DFT results

r2SCAN run on B3 aluminum arsenide finished: net moment = 0.00 μB/atom
r2SCAN run on orthorhombic BeTi2B3 in Imma finished: net moment = 0.00 μB/atom
r2SCAN run on tetragonal Nb3ZrO8 in P-4m2 finished: net moment = 0.00 μB/atom
r2SCAN run on tetragonal Sn3TiO5 in P4mm finished: net moment = 0.00 μB/atom
r2SCAN run on cubic Sn2Pt6Ni2Fe3 in I-43m finished: net moment = 0.88 μB/atom
r2SCAN run on Nowotny–Juza MgLiAs finished: net moment = 0.00 μB/atom
rev-vdW-DF2 run on triclinic MoCsOBr3F2 in P-1 finished: net moment = 0.00 μB/atom
r2SCAN run on rhombohedral Ir4Si3 in R-3m finished: net moment = 0.00 μB/atom
r²SCAN+rVV10 run on rhombohedral Pt2Se3 in R-3m finished: net moment = 0.00 μB/atom
r²SCAN+U run on MgNiMnF6 in Pmn21 (remark: the magnetic order is undecided) finished: net moment = 0.33 μB/atom
HSE06 run on Ga2Rh4O9 in P-3c1 finished: net moment = 0.00 μB/atom
PBEsol run on hexagonal Ti6Si2N in P-62m finished: net moment = 0.00 μB/atom
r2SCAN run on cubic Nb3MnBa4O12 in Im-3m finished: net moment = 0.20 μB/atom
r2SCAN run on triclinic Sn2Ir3CoCaSb10 in P1 finished: net moment = 0.00 μB/atom
r²SCAN+U run on NiNb2O6 in P42/mnm finished: net moment = 0.00 μB/atom
r2SCAN run on hexagonal Al6IrRh in P-6m2 finished: net moment = 0.00 μB/atom
r²SCAN+U run on cubic Cu3YO3 in Im-3 finished: net moment = 0.00 μB/atom
optB86b-vdW run on orthorhombic WNbO4 in Cmmm finished: net moment = 0.00 μB/atom
HSE06 run on orthorhombic La2SrSe2S2 in Pnma finished: net moment = 0.00 μB/atom
PBE0 run on orthorhombic ordered Hf0.5Zr0.5O2 in Cmmm finished: net moment = 0.00 μB/atom
r2SCAN run on orthorhombic PdCa9 in Cmcm finished: net moment = 0.00 μB/atom
r²SCAN+rVV10 run on trigonal SnAu3KSi2Te6 in P312 finished: net moment = 0.00 μB/atom
r²SCAN+U run on Ti2O2Te in I4/mmm finished: net moment = 0.00 μB/atom
r2SCAN run on Sc3GeSe2 in Immm finished: net moment = 0.00 μB/atom